[ωB97M-V without VV10//ωB97X-D3(BJ)] gaseous CH2F, name: fluoromethyl radical: dipole moment = 1.30 D
[ωB97X-D3(BJ)] gaseous Al(OSiH2OSiH2OSiH2OSiH2CH3)(CH3CH(CH3)O)(CH3): dipole moment = 1.91 D
[ωB97M-V without VV10//ωB97X-D3(BJ)] gaseous VI4, name: vanadium tetraiodide: dipole moment = 0.00 D
[PBE0-D3(BJ)] gaseous [Ca(OH)2]2: dipole moment = 0.04 D, HOMO level = -7.05 eV, calculated E_LUMO − E_HOMO = 5.93 eV, zero-point vibrational energy (ZPVE) = 135.6 kJ/mol, S°(298 K) = 414 J/(mol K), harmonic ν̃ of the most intense IR band = 588 cm-1
[ωB97X-D3(BJ)] gaseous Rh(CH2CHCHCH2)Cp: dipole moment = 0.78 D
[ωB97M-V without VV10//ωB97X-D3(BJ)] gaseous SnBr2, name: tin dibromide: dipole moment = 2.94 D
[scalar-relativistic r²SCAN] isolated Li⁰–V⁰ atom pair, lowest electronic state found, positive when V carries the partial positive charge: μ at 2.2 Å separation = -1.95 D
[PBE0-D3(BJ)] gaseous NiCl2(NH3): dipole moment = 5.32 D, HOMO level = -7.82 eV, calculated E_LUMO − E_HOMO = 4.50 eV, zero-point vibrational energy (ZPVE) = 107.6 kJ/mol, S°(298 K) = 357 J/(mol K), harmonic ν̃ of the most intense IR band = 1218 cm-1
[PBE0-D3(BJ)] gaseous Zr(nPr)(OMe)3: dipole moment = 1.96 D, HOMO level = -6.43 eV, calculated E_LUMO − E_HOMO = 6.08 eV, zero-point vibrational energy (ZPVE) = 566.8 kJ/mol, S°(298 K) = 570 J/(mol K), harmonic ν̃ of the most intense IR band = 1209 cm-1
[ωB97X-D3(BJ)] gaseous Si(CH2)(CH3)(N(CH3)2)2: dipole moment = 0.15 D
[PBE0-D3(BJ)] gaseous WCl2(OiPr)4: dipole moment = 3.28 D, HOMO level = -7.54 eV, calculated E_LUMO − E_HOMO = 5.07 eV, zero-point vibrational energy (ZPVE) = 1042.8 kJ/mol, S°(298 K) = 750 J/(mol K), harmonic ν̃ of the most intense IR band = 1023 cm-1
[PBE0-D3(BJ)] gaseous TaCl(OH)4: dipole moment = 1.09 D, HOMO level = -8.28 eV, calculated E_LUMO − E_HOMO = 6.96 eV, zero-point vibrational energy (ZPVE) = 144.8 kJ/mol, S°(298 K) = 401 J/(mol K), harmonic ν̃ of the most intense IR band = 529 cm-1